{"compound": "KHfS3", "space_group": "C2/c", "method": "DFT-HSE06", "computed lowest direct bandgap [eV]": 2.67, "computed E_g (with SOC) [eV]": 2.63, "computed min. direct gap (incl. SOC) [eV]": 2.67}
{"compound": "BaCaHg2F8", "space_group": "I-4m2", "method": "DFT-HSE06", "computed lowest direct bandgap [eV]": 4.35, "computed E_g (with SOC) [eV]": 4.22, "computed min. direct gap (incl. SOC) [eV]": 4.22}